Simulation summary

According to RPBE ΔSCF on r2SCAN+rVV10 geometries, a surface Rh atom (bonded to 9 Rh, and to O of the adsorbate; level with the adsorbate-free surface's top heavy atom; one of 2 alike) beside intact adsorbed CF3COOH on bare Rh(111) (coverage 1.01 per nm²) (remark: its lab check passed, but had no case like this) has an E<sub>B</sub>(Rh 3d5/2) (E<sub>F</sub> = 0, calibrated to one experimental line) of 306.98 eV and a XPS chemical shift of Rh 3d5/2 from the substrate component of -0.24 eV.
At the r2SCAN ΔSCF on r2SCAN+rVV10 geometries level, a Rh atom (bonded to 6 O) of gaseous tris(acetylacetonato)rhodium (Rh(acac)3) (isolated-molecule calculation) (remark: its lab check passed, but lacked some of these elements; its calibration, in a metal, may not carry over; less sure for a transition metal in a compound) shows an E<sub>B</sub>(Rh 3d5/2) (E<sub>vac</sub> = 0, calibrated to one experimental line) of 315.07 eV.